Simulation summary

Ti5Si3 (pentatitanium trisilicide) in P6_3/mcm, No. 193, Sb_Si
functional: r2SCAN
magnetic moment of Sb: 0 μB
relaxation volume: 9.2 Å³
shortest Sb-Ti distance: 2.66 Å
shortest Sb-Si distance: 3.06 Å